First-principles data

## Ac3 Bi1 Se3 (R3c, No. 161)
r2SCAN+rVV10 results
calculated density: 8.52 g/cc
ΔE vs. competing phases: 13 meV atom⁻¹
cohesive energy: 5.22 eV atom⁻¹

## rubidium ferrite (RbFeO₂) (I-42d, No. 122)
r2SCAN+U results
calculated density: 4.24 g/cc

## Mg1 Na6 Si8 (Pa-3, No. 205)
HSE06 results
calculated direct gap E_g^dir: 2.33 eV

## zinc telluride (ZnTe) (R3c, No. 161)
PBE results
calculated direct gap E_g^dir: 1.91 eV
measured: ZnTe (F-43m): band gap 2.2 eV (approximate)